| Compound | Case | Method | Remark | ¹⁷O quadrupole coupling constant (C_Q) [MHz] |
|---|---|---|---|---|
| amorphous phase of InGaZnO<sub>4</sub> (3 K/ps quench) | O atom (bonded to 1 In, 1 Ga and 1 Zn at 1.80 to 2.19 Å), defect-free quenched configuration #4 | r2SCAN with semicore states | such values missed their lab check; a learned potential made the glass | -4.21 |